First-principles data

compound; space group; case; theory; remark; result
wurtzite GaN; P63mc; F on N's site next to Sc on Ga's site, charge +2, atom: Sc with 3 N at 2.02 to 2.05 Å and 1 F at 2.09 Å, part of the defect; PBEsol ΔSCF on r2SCAN geometries; such values missed their lab check, which had only other elements; core-level Sc 2p binding-energy shift (relative to Sc on Ga's site at charge 0) 1.40 eV
monoclinic HfO2; -; interstitial Li next to Sc at the Hf position, charge 0, atom: Sc with 7 O at 2.07 to 2.37 Å and 1 Li at 2.36 Å, part of the defect; r2SCAN ΔSCF; such values missed their lab check, which had only other elements; "core-level Sc 2p binding-energy shift (relative to Sc on Hf's site at charge -1) 0.14 eV; initial-state part of the Sc 2p shift (relative to Sc on Hf's site at charge -1) 0.16 eV; final-state (screening) part of the Sc 2p shift (relative to Sc on Hf's site at charge -1) -0.02 eV"